[ωB97M-V//PBE0-D3(BJ)] gaseous WBr3: broken-symmetry doublet–quartet energy difference, E(BS doublet) − E(quartet) = 52.6 kJ mol⁻¹
[r2SCAN-D4//PBE0-D3(BJ)] gaseous TiI: broken-symmetry doublet–quartet energy difference, E(BS doublet) − E(quartet) = 59.2 kJ mol⁻¹
[ωB97M(2)//PBE0-D3(BJ)] gaseous RuHI2: broken-symmetry doublet–quartet energy difference, E(BS doublet) − E(quartet) = 52.6 kJ mol⁻¹
[r2SCAN-D4//PBE0-D3(BJ)] gaseous Mo(acac)3, acac: acetylacetonate: energy of the broken-symmetry doublet relative to the quartet = 50.7 kJ/mol